## Br1 N1 Th1 (P4/nmm, #129)
r2SCAN meta-GGA results
remark: without LO-TO splitting
highest optical phonon frequency at Γ: 581 1/cm

## intermetallic LuPtSn (P-62m, #189)
r2SCAN meta-GGA results
volume: 20.8 Å^3/atom

## Er2 O5 Si1 (P21/c, #14)
r2SCAN meta-GGA results
remark: 4f moments left out
magnetic moment: 0.00 μ_B/atom

## SrInBi (Pnma)
r2SCAN meta-GGA results
formation enthalpy: -0.72 eV/atom

## ZrS (zirconium sulfide) (P4/nmm, #129)
r2SCAN, for the best-conducting or the mean polarisation results
energy of the first plasmon for the polarisation of highest conductivity or averaged over polarisations: 3.57 eV

## Hg2 Se4 Si1 (I-42m, #121)
a fit to the RPA's screening (on r2SCAN's bands) results
range-separation parameter: 1.18 Å⁻¹

## Ge3 P4 (P-43m, #215), temperature: 300, mass of: P, mass: 72.6
Boltzmann equation in r2SCAN, with P's mass set to 72.6 results
directionally averaged κ_L at 300 K from the r2SCAN phonon BTE with one element's mass altered: 16.93 W/m·K
lattice thermal conductivity along the most conductive direction at 300 K (BTE, r2SCAN, atomic mass of one element changed): 16.93 W/m·K
lowest directional κ_L at 300 K (r2SCAN, phonon BTE, mass of one element altered): 16.93 W/m·K
r2SCAN-BTE phonon thermal conductivity anisotropy factor (highest/lowest direction) at 300 K after changing the atomic mass of one element: 1.00
isotopically pure average lattice thermal conductivity at 300 K (r2SCAN, BTE, one element's mass changed): 17.92 W/m·K
mean relative phonon linewidth at 300 K (BTE, r2SCAN, one element's mass changed): 0.41 %

## Y2GaTe (yttrium gallium telluride) (Cmcm, #63)
r2SCAN meta-GGA results
elastic shear modulus: 42 GPa
elastic modulus (E): 105 GPa